First-principles data

r2SCAN+D4 run on monoclinic GaTe in C2/m finished: total (electronic + ionic) dielectric constant = 10 [expt.: static permittivity = 9.66 (monoclinic, in the basal plane)]
revPBE+D3 run on rock-salt BaS finished: total (electronic + ionic) dielectric constant = 14 [expt.: static permittivity = 11.3]
r2SCANh run on chalcopyrite CdSiAs2 in I-42d finished: total (electronic + ionic) dielectric constant = 13
r2SCAN run on tetragonal BaNd2ZnO5 in I4/mcm finished: total (electronic + ionic) dielectric constant = 25 [expt.: static permittivity = 22.6 (ceramic, microwave frequency)]
PBE+D3 run on spinel CdCr2Se4 in Fd-3m (remark: D3 may have made this false) finished: total (electronic + ionic) dielectric constant = 15 [expt.: static permittivity = 14.9 (spinel, 80 K)]
HSE06 run on InAs finished: total (electronic + ionic) dielectric constant = 15 [expt.: static permittivity = 14.55 (zinc blende, single crystal, 300 K)]
revPBE+D3 run on scheelite-type NaIO4 in I41/a finished: total (electronic + ionic) dielectric constant = 8 [expt.: static permittivity = 6.3 (scheelite structure, polycrystal, 298 K)]
r2SCAN, with HSE06's ε∞ run on trigonal CoBr2 in P-3m1 finished: total (electronic + ionic) dielectric constant = 6